HSE run on zinc-blende gallium arsenide, Ru at an interstitial site (Ruᵢ), net spin 1 μB at charge +1 and 2 μB at charge 0 (remark: such barriers missed their lab check, and real ones can be far lower) finished: classical electron capture barrier at charge +1 from the configuration coordinate diagram = 0.69 eV, non-radiative electron-capture barrier by Marcus theory, starting from charge state +1 = 0.48 eV, Marcus barrier for valence-band hole capture by the 0 charge state = 0.25 eV
HSE run on rutile tin dioxide (No. 136), vanadium on the Sn site, net spin 1 μB at charge +2 and 0 μB at charge +1 (remark: the carrier changes its orbital on the way; such barriers missed their lab check, and real ones can be far lower) finished: classical electron capture barrier at charge +2 from the configuration coordinate diagram = 0.54 eV
r²SCAN run on wurtzite zinc oxide (No. 186), vacancy-In pair (Vac_O–In_Zn), net spin 0 μB at charge +3 and 1 μB at charge +2, in a metastable form at charge +2 (remark: one charge is never the lowest (negative U); the pair isn't bound at some charges; one vibration describes it poorly; one charge would lose its carrier to a band; such barriers missed their lab check, and real ones can be far lower) finished: classical hole trapping barrier from configuration-coordinate potential energy curves, defect charge +2 before capture = 0.45 eV
DD-r2SCAN run on HfZrO₄ (HZO) (No. 7), Au on the Hf site (Au_Hf), net spin 1 μB at charge 0 and 0 μB at charge -1 (remark: the host also self-traps holes; such barriers missed their lab check, and real ones can be far lower) finished: classical hole trapping barrier from configuration-coordinate potential energy curves, defect charge -1 before capture = 0.15 eV, Marcus barrier for valence-band hole capture by the -1 charge state = 0.10 eV
DD-r2SCAN run on zinc-blende SiGe (F-43m), P on Si's site next to a vacancy of Ge, an ordered alloy, net spin 0 μB at charge -1 and 1 μB at charge -2 (remark: the same atoms are lower as another defect; such barriers missed their lab check, and real ones can be far lower) finished: classical electron capture barrier at charge -1 from the configuration coordinate diagram = 0.00 eV, non-radiative electron-capture barrier by Marcus theory, starting from charge state -1 = 0.00 eV
DD-r2SCAN run on sinoite (disilicon dinitride oxide), Bi on the Si site (Bi_Si), net spin 1 μB at charge 0 and 0 μB at charge -1 (remark: from an extrapolated curve; such barriers missed their lab check, and real ones can be far lower) finished: classical hole trapping barrier from configuration-coordinate potential energy curves, defect charge -1 before capture = 1.85 eV
r²SCAN run on beta-gallium oxide, As on the Ga site (As_Ga), on the Ga site with 6 O neighbours at a mean 2.00 Å, net spin 1 μB at charge +1 and 0 μB at charge 0, in a metastable form at charge +1 (remark: one charge is never the lowest (negative U); from an extrapolated curve; such barriers missed their lab check, and real ones can be far lower) finished: classical electron capture barrier at charge +1 from the configuration coordinate diagram = 0.00 eV
HISS run on 4H-SiC (P63mc), vanadium (V, which isn't a vacancy) on Si's site next to a vacancy of C, on the hexagonal site of C and the hexagonal site of Si, net spin 2 μB at charge +1 and 1 μB at charge 0 (remark: the spin is unsure; from an extrapolated curve; such barriers missed their lab check, and real ones can be far lower) finished: classical electron capture barrier at charge +1 from the configuration coordinate diagram = 0.90 eV